Crystal  Case  Method  Remark  Removal energy at the easiest site found, with any ligands taken from the surface [eV]
Ge(110):H with one H on every top-layer Ge atom, after uptake of 2.2 HCl per nm²  removal of one surface atom as GeH3(g), simulation cell with a 1.36 nm² cross-section parallel to the surface  RPBE//r2SCAN+rVV10  not checked against measurements; a rebuilt layer, which a real surface needn't reach; an upper bound  2.54
diamond(100)-(2×1), with one H on each dimer atom, after replacing 7.9 H per nm² by Cl  removal of one surface atom as CCl(g), simulation cell with a 1.01 nm² cross-section parallel to the surface  r2SCAN+rVV10  not checked against measurements; an upper bound  9.18
4H-SiC(0001) with a full H monolayer on the surface Si atoms, after 12.2 nm⁻² of the H have been replaced by I  removal of one surface atom as SiI4(g), simulation cell with a 0.98 nm² cross-section parallel to the surface  RPBE//r2SCAN+rVV10  not checked against measurements; a rebuilt layer, which a real surface needn't reach; an upper bound; on the hexagonally stacked one of this polytype's two terraces  -1.45
initially clean ZrN(100) after adsorption of 7.2 I atoms per nm²  removal of one surface atom as ZrI4(g), simulation cell with a 0.84 nm² cross-section parallel to the surface  RPBE//r2SCAN+rVV10  not checked against measurements; an upper bound  0.89